Calculated properties

## Si(111)/MoSi2(110) heterointerface with Sb atoms occupying Si sites, areal density 1.95 × 10¹⁴ cm⁻²
r2SCAN results
remark: an idealized interface; this method failed its lab check
change in electron barrier height upon doping: -0.18 eV

## C49-TiSi2(010)/Si(001):Al_Si, interface site, areal density 1.69 × 10¹⁴ cm⁻²
HSE06 results
remark: a nearly equal site gives another shift; an idealized interface; the same calculation in r2SCAN failed its lab check
change in electron barrier height upon doping: 0.26 eV

## Te_P substitutional defect at the interface between TiN(001) and InP(001), areal density 0.72 × 10¹⁴ cm⁻²
r2SCAN results
remark: the Fermi level reaches a band edge; an idealized interface; this method failed its lab check on Si and Ge
change in electron barrier height upon doping: 0.21 eV

## Cl as an interstitial at the interface of NiSi(212) on Si(001), 0.56×10¹⁴ per cm²
r2SCAN results
remark: another sort of site lies lower; an idealized interface; this method failed its lab check
change in electron barrier height upon doping: -0.07 eV

## B_Si at the NiSi(001)/Si(001) interface, areal density 0.56 × 10¹⁴ cm⁻²
r2SCAN results
remark: another sort of site lies lower; an idealized interface; this method failed its lab check
change in electron barrier height upon doping: 0.00 eV

## Si→Ge substitution at the CoSi2(001)/Si(001) interface (7-fold coordination model), areal density 0.84 × 10¹⁴ cm⁻²
r2SCAN results
remark: an idealized interface; this method failed its lab check
change in electron barrier height upon doping: 0.00 eV

## Ga in place of Si at the interface of TiSi(111) on Si(001), 1.12×10¹⁴ per cm²
r2SCAN results
remark: an idealized interface; this method failed its lab check
change in electron barrier height upon doping: 0.03 eV

## chlorine interstitial at the TiSi(010)/Si(110) interface, areal density 1.59 × 10¹⁴ cm⁻²
r2SCAN results
remark: another sort of site lies lower; a lone dopant may differ; an idealized interface; this method failed its lab check
change in electron barrier height upon doping: 0.11 eV

## Ge(001)/NiGe(010) heterointerface with S atoms occupying Ge sites, areal density 1.55 × 10¹⁴ cm⁻²
r2SCAN results
remark: the Fermi level reaches a band edge; an idealized interface; this method failed its lab check
change in electron barrier height upon doping: 0.01 eV

## H as an interstitial at the interface of CoSi2(001) on Si0.5Ge0.5(001), 1.62×10¹⁴ per cm²
HSE06 results
remark: a nearly equal site gives another shift; an idealized interface; the same calculation in r2SCAN failed its lab check
change in electron barrier height upon doping: 0.14 eV

## Ge_Si at the PtSi(001)/Si(001) interface, areal density 0.84 × 10¹⁴ cm⁻²
r2SCAN results
remark: the Fermi level reaches a band edge; an idealized interface; this method failed its lab check
change in electron barrier height upon doping: -0.01 eV

## Si(001)/Ti5Si3(10-11) heterointerface with C atoms occupying Si sites, areal density 0.56 × 10¹⁴ cm⁻²
r2SCAN results
remark: another sort of site lies lower; an idealized interface; this method failed its lab check
change in electron barrier height upon doping: -0.01 eV

## Be-for-Ga substitution at the Pt/GaN interface, Pt(001) on GaN(0001), areal density 1.42 × 10¹⁴ cm⁻²
r2SCAN results
remark: a lone dopant may differ; an idealized interface; this method failed its lab check on Si and Ge
change in electron barrier height upon doping: 0.07 eV

## Sb_Si at the NiSi2(001)/Si(001) interface, areal density 0.84 × 10¹⁴ cm⁻²
r2SCAN results
remark: the Fermi level reaches a band edge; an idealized interface; this method failed its lab check
change in electron barrier height upon doping: -0.23 eV

## Bi in place of Si at the interface of C49-TiSi2(010) on Si(001), 0.84×10¹⁴ per cm²
r2SCAN results
remark: an idealized interface; this method failed its lab check
change in electron barrier height upon doping: 0.04 eV

## gallium replacing silicon at the interface between type-B CoSi2(111) and Si(111), areal density 1.95 × 10¹⁴ cm⁻²
HSE06 results
remark: an idealized interface; the same calculation in r2SCAN failed its lab check
change in electron barrier height upon doping: 0.07 eV

## CoSi2(111)/Si(111) interface (type A) with Pt substituted for Co, areal density 1.95 × 10¹⁴ cm⁻²
HSE06 results
remark: another sort of site lies lower; an idealized interface; the same calculation in r2SCAN failed its lab check
change in electron barrier height upon doping: 0.03 eV

## substitutional N on the C site at the Ti(0001)/4H-SiC(0001) interface, areal density 3.05 × 10¹⁴ cm⁻²
HSE06 results
remark: carriers limit the shift; an idealized interface; the same calculation in r2SCAN failed its lab check on Si and Ge
change in electron barrier height upon doping: -0.46 eV

## Y-for-Ti substitution at the C49-TiSi2(021)//Si(110) interface, areal density 1.19 × 10¹⁴ cm⁻²
r2SCAN results
remark: an idealized interface; this method failed its lab check
change in electron barrier height upon doping: -0.01 eV

## N in place of Si at the interface of TiSi(111) on Si(001), 1.12×10¹⁴ per cm²
r2SCAN results
remark: another sort of site lies lower; an idealized interface; this method failed its lab check
change in electron barrier height upon doping: 0.07 eV

## Ru in place of Ni at the interface of NiGe(001) on Ge(001), 1.03×10¹⁴ per cm²
r2SCAN results
remark: the Fermi level reaches a band edge; an idealized interface; this method failed its lab check
change in electron barrier height upon doping: 0.01 eV

## Sn in place of Si at the interface of CoSi2(111) on Si(111), type B, 1.95×10¹⁴ per cm²
HSE06 results
remark: an idealized interface; the same calculation in r2SCAN failed its lab check
change in electron barrier height upon doping: -0.09 eV

## Zr in place of Ga at the interface of Pt(110) on β-Ga2O3(100), 1.89×10¹⁴ per cm²
r2SCAN results
remark: a lone dopant may differ; an idealized interface; this method failed its lab check on Si and Ge
change in electron barrier height upon doping: -0.07 eV

## Si(001)/Sc3Si5(11-20) heterointerface with In atoms occupying Si sites, areal density 0.56 × 10¹⁴ cm⁻²
r2SCAN results
remark: an idealized interface; this method failed its lab check
change in electron barrier height upon doping: 0.09 eV

## Pt substituting for Ti at the TiN(001)/Si(001) interface, areal density 1.35 × 10¹⁴ cm⁻²
HSE06 results
remark: a coarse k-mesh; an idealized interface; the same calculation in r2SCAN failed its lab check
change in electron barrier height upon doping: 0.16 eV

## Si(110)/MoSi2(001) heterointerface with Al atoms occupying Si sites, areal density 1.59 × 10¹⁴ cm⁻²
r2SCAN results
remark: an idealized interface; this method failed its lab check
change in electron barrier height upon doping: -0.05 eV

## Al(001) contact on As-terminated GaAs(001) with As replaced by S at the interface, areal density 1.56 × 10¹⁴ cm⁻²
HSE06 results
remark: an idealized interface; the same calculation in r2SCAN failed its lab check on Si and Ge
change in electron barrier height upon doping: -0.38 eV

## Ga-for-Ge/Si substitution at the PtSi(110)/Si0.5Ge0.5(111) heterointerface, areal density 1.25 × 10¹⁴ cm⁻²
HSE06 results
remark: the Fermi level reaches a band edge; an idealized interface; the same calculation in r2SCAN failed its lab check
change in electron barrier height upon doping: -0.02 eV

## Si(111)/IrSi(001) heterointerface with Sb atoms occupying Si sites, areal density 1.3 × 10¹⁴ cm⁻²
r2SCAN results
remark: an idealized interface; this method failed its lab check
change in electron barrier height upon doping: -0.47 eV

## Pt in place of Ni at the interface of NiSi(100) on Si(111), 1.3×10¹⁴ per cm²
HSE06 results
remark: an idealized interface; the same calculation in r2SCAN failed its lab check
change in electron barrier height upon doping: 0.02 eV

## substitutional B on the Ge/Si site at the C49-TiSi2(010)/Si0.5Ge0.5(001) interface, areal density 0.81 × 10¹⁴ cm⁻²
r2SCAN results
remark: another sort of site lies lower; the Fermi level reaches a band edge; an idealized interface; this method failed its lab check
change in electron barrier height upon doping: 0.24 eV

## Ga_Si at the NiSi2(001)/Si(001) interface, areal density 1.69 × 10¹⁴ cm⁻²
HSE06 results
remark: an idealized interface; the same calculation in r2SCAN failed its lab check
change in electron barrier height upon doping: 0.05 eV